DFT results

[r2SCAN+rVV10] Ru(0001), with a full layer of H in fcc hollows, In atom (bonded to 3 Cl, and to Ru of the surface) of intact adsorbed InCl3, coverage 0.99 per nm²: bond length In-Cl = 2.36 Å, bond length In-Ru (to the surface) = 2.90 Å, height above the adsorbate-free surface's top heavy atom = 3.0 Å